We ran DFT (LDA) on TaSiC$_{2}$ in P6$_{3}$mc (uniaxial [1$\bar{1}$00] strain of -2.25%) and found that its DOS near E$_{F}$ (about ±0.2 eV) is 0.380 states/eV per atom.